crystal  symmetry  functional  calculated E_g [eV]
NbRuIrMo  Pmmm  r²SCAN  0.00